Simulation summary

When hexagonal YSeF (space group #194) is calculated with r²SCAN, the E_f is -3.19 eV atom⁻¹.
When Ca6Pd2SbAu3 (space group Immm) is calculated with AM05 (remark: doubtful: it includes the strain energy of another functional's geometry), the E_f is -0.70 eV atom⁻¹.